NiInCu<sub>2</sub>F<sub>8</sub> (No. 65); HSE06; calculated energy band gap: 0.38 eV
C6H9N3S2 (P21), at 0.5 GPa; DD-RSH-CAM; calculated energy band gap: 4.08 eV
Ga<sub>3</sub>Co<sub>6</sub>Fe (No. 11); PBEsol; magnetic moment per atom: 0.92 μ_B/atom
ZnCu<sub>2</sub>Cl<sub>4</sub> (No. 121); MACE-MPA-0 (machine-learned potential); elastic stiffness c44: 13.69 GPa; polycrystalline Poisson's ratio ν (Hill average): 0.247; polycrystalline longitudinal sound velocity: 2.876 km/s; polycrystalline shear wave velocity: 1.666 km/s; θ<sub>D</sub>^el: 192.8 K